Computed values

Calculations on TaNbSeSTe2 (P3m1, #156) (at 4 gigapascals) with LDA yield a calculated band gap E_g of 0.00 eV.

With GW (G0W0 from PBE), we obtain for KAuBr2 (P-3m1) a calculated band gap E_g of 2.16 eV.

Calculations on In4N3Cl3 (Cm, #8) (under biaxial strain of -0.5% in the (001) plane) with revPBE+D3(BJ) yield a calculated band gap E_g of 0.20 eV.

With PBE, we obtain for WVN2 (P63/mmc, #194) (+3.6% [11-20] uniaxial strain) a calculated band gap E_g of 0.00 eV.